Calculated properties

| compound | symmetry | functional | surface energy γ [J/m^2] |
|---|---|---|---|
| (110)-oriented Ti₂Pt₂PbSn surface | P4̄m2 | r²SCAN+rVV10 | 2.0 |